First-principles data

B3AlNAs2P (Amm2) / MGGAC / harmonic mean of the directional hole effective masses 0.281 m₀
ordered BeSiAs0.5P1.5 (Pm) / rSCAN (remark: doubtful: the gap is so narrow that the bands may be inverted) / harmonic mean of the directional hole effective masses 0.417 m₀